{"compound": "CaY2In3", "space_group": "P4/mmm", "method": "DFT-r2SCAN", "modulus of rigidity [GPa]": 26.4, "modulus of elasticity [GPa]": 67.7, "Poisson's ratio (μ)": 0.28, "density [g/cm3]": 5.77, "incompressibility K [GPa]": 52.3, "universal anisotropic index": 3.0}
{"compound": "FeMnNiS₃", "space_group": "P2₁/m", "method": "r²SCAN+rVV10", "modulus of rigidity [GPa]": 22.1, "modulus of elasticity [GPa]": 54.6, "Poisson's ratio (μ)": 0.23, "density [g/cm3]": 4.24, "incompressibility K [GPa]": 29.0, "universal anisotropic index": 3.0}
{"compound": "Pd₂FeF₈", "space_group": "C2/m", "method": "r²SCAN+U", "modulus of rigidity [GPa]": 22.7, "modulus of elasticity [GPa]": 59.6, "Poisson's ratio (μ)": 0.31, "density [g/cm3]": 4.96, "incompressibility K [GPa]": 44.0, "universal anisotropic index": 5.0}
{"compound": "Bi₄Ni₃Zr₃", "space_group": "I4̄3d", "method": "DFT-r2SCAN", "modulus of rigidity [GPa]": 55.9, "modulus of elasticity [GPa]": 144, "Poisson's ratio (μ)": 0.29, "density [g/cm3]": 10.6, "incompressibility K [GPa]": 114, "universal anisotropic index": 0.06}
{"compound": "Co3TeO8", "space_group": "P63mc", "method": "r²SCAN+U", "modulus of rigidity [GPa]": 91.1, "modulus of elasticity [GPa]": 227, "Poisson's ratio (μ)": 0.25, "density [g/cm3]": 5.86, "incompressibility K [GPa]": 150, "universal anisotropic index": 0.02}
{"compound": "Fe₃OF₅", "space_group": "Pmn2₁", "method": "r²SCAN+U", "modulus of rigidity [GPa]": 40.6, "modulus of elasticity [GPa]": 110, "Poisson's ratio (μ)": 0.35, "density [g/cm3]": 4.36, "incompressibility K [GPa]": 123, "universal anisotropic index": 1.4}
{"compound": "ZnRuZr₂", "space_group": "P4/mmm", "method": "DFT-r2SCAN", "modulus of rigidity [GPa]": 63.0, "modulus of elasticity [GPa]": 165, "Poisson's ratio (μ)": 0.31, "density [g/cm3]": 8.11, "incompressibility K [GPa]": 145, "universal anisotropic index": 0.19}
{"compound": "Ba2PtSn6", "space_group": "P-3m1", "method": "DFT-r2SCAN", "modulus of rigidity [GPa]": 21.4, "modulus of elasticity [GPa]": 52.9, "Poisson's ratio (μ)": 0.23, "density [g/cm3]": 7.46, "incompressibility K [GPa]": 30.6, "universal anisotropic index": 0.46}
{"compound": "CuCrGeS4", "space_group": "Imma", "method": "DFT-r2SCAN", "modulus of rigidity [GPa]": 51.2, "modulus of elasticity [GPa]": 130, "Poisson's ratio (μ)": 0.27, "density [g/cm3]": 4.30, "incompressibility K [GPa]": 95.3, "universal anisotropic index": 0.40}
{"compound": "In₅Cu₂Ti₄", "space_group": "P2/m", "method": "DFT-r2SCAN", "modulus of rigidity [GPa]": 61.5, "modulus of elasticity [GPa]": 153, "Poisson's ratio (μ)": 0.24, "density [g/cm3]": 7.35, "incompressibility K [GPa]": 99.4, "universal anisotropic index": 0.18}
{"compound": "SnAl₂Y", "space_group": "P4/mmm", "method": "DFT-r2SCAN", "modulus of rigidity [GPa]": 27.8, "modulus of elasticity [GPa]": 73.7, "Poisson's ratio (μ)": 0.32, "density [g/cm3]": 5.09, "incompressibility K [GPa]": 69.6, "universal anisotropic index": 0.16}
{"compound": "CoNiCuGa", "space_group": "F-43m", "method": "DFT-r2SCAN", "modulus of rigidity [GPa]": 62.3, "modulus of elasticity [GPa]": 166, "Poisson's ratio (μ)": 0.33, "density [g/cm3]": 9.01, "incompressibility K [GPa]": 167, "universal anisotropic index": 5.7}